Calculated properties

formula & symmetry & system & functional & remark & result \\
\hline
NbB$_{2}$ & P6/mmm, no. 191 & In$_\text{Nb}$ & r²SCAN & not checked against measurements; the ideal crystal is unstable in this method & heat of solution of indium (references: bulk In and bulk Nb) 5.42 eV \\
interstitially incorporated Ga in amorphous Cu$_{50}$Ta$_{50}$ & - & relaxation started from the biggest holes in the network, averaged over sites & PBEsol on r2SCAN geometries & not checked against measurements; a learned potential made the glass & solution energy with respect to elemental bulk Ga -0.13 eV; E$_{sol}$(TS) of the lowest-barrier hop, ref. bulk Ga 0.74 eV \\
CoSi$_{2}$ & Fm-3m, no. 225 & Zn$_\text{Co}$, rich limits from the elemental reference phases or the onset of spontaneous vacancy formation, neglecting secondary compound phases & r²SCAN & not checked against measurements & dissolution energy of Zn from bulk Zn (Co-rich) 2.00 eV; dissolution energy of Zn from bulk Zn (Si-rich) 0.77 eV \\
a-SiBCN (8 at.% H, Si$_{28}$B$_{24}$N$_{54}$C$_{8}$H$_{10}$ supercell) & - & one NO molecule, energetically preferred site in one glass model, centered 3.01 Å from the nearest atom of the unperturbed network, closest approach N–H at 2.44 Å & r2SCAN+rVV10 & not checked against measurements; the glass is a bond-switching model; the search can miss sites where the gas takes an electron or reacts; for the intact gas, which may also react with the glass & solution energy (relative to the free gas, negative if bound) -0.50 eV; zero-point vibrational energy (ZPVE) correction to the solution energy 0.03 eV \\
amorphous Y2O3 & - & one Ar atom, at one cell's lowest site, centred 1.84 Å from the nearest atom of the undisturbed glass, closest contact Ar to O 2.61 Å & r2SCAN on r2SCAN+rVV10 geometries & not checked against measurements; a learned potential made the glass; bonds of the glass change & solution energy (relative to the free gas, negative if bound) 1.37 eV \\
TaN & P-62m, no. 189 & Sn$_\text{N}$ & r²SCAN & not checked against measurements; may not be converged with the cell's size & defect formation energy of dissolved Sn, chemical potentials set by bulk Sn and N$_{2}$ 11.76 eV \\
Hf$_{2}$Si$_{2}$O$_{5}$N$_{2}$ in the amorphous state & - & one triplet O2 molecule, energetically preferred site in one glass model, centered 2.42 Å from the nearest atom of the unperturbed network, closest approach O–Hf at 2.28 Å & PBE0-D3(BJ) on r2SCAN+rVV10 geometries & not checked against measurements; a learned potential made the glass; the search can miss sites where the gas takes an electron or reacts; the gas is partly an ion, which semilocal DFT favours; some of the gas's spin passes to the glass & solution energy (relative to the free gas, negative if bound) 0.10 eV \\
TiSi$_{2}$ & Fddd, no. 70 & K$_\text{Si}$, rich limits from the elemental reference phases or the onset of spontaneous vacancy formation, neglecting secondary compound phases & RPBE on r2SCAN geometries & not checked against measurements & dissolution energy of K from bulk K (Ti-rich) 4.92 eV; dissolution energy of K from bulk K (Si-rich) 5.70 eV \\
Ni2Al3 & P-3m1 & Ta on Al's site, the lowest of the inequivalent sites & PBEsol on r2SCAN geometries & not checked against measurements & heat of solution of tantalum (references: bulk Ta and bulk Al) 1.59 eV \\
AuAl2 & Fm-3m & Sb on Au's site & r²SCAN & not checked against measurements & heat of solution of antimony (references: bulk Sb and bulk Au) 1.87 eV \\
WC & P-6m2, no. 187 & Zn$_\text{i}$ & r²SCAN & not checked against measurements & Zn defect formation energy (reference: elemental bulk Zn) 7.33 eV \\
As$_{2}$Se$_{3}$ in the amorphous state & - & one triplet O2 molecule, energetically preferred site in one glass model, centered 2.86 Å from the nearest atom of the unperturbed network, closest approach O–Se at 3.15 Å & r2SCAN+rVV10 & not checked against measurements; a learned potential made the glass; the search can miss sites where the gas takes an electron or reacts & solution energy (relative to the free gas, negative if bound) -0.18 eV; zero-point vibrational energy (ZPVE) correction to the solution energy 0.02 eV \\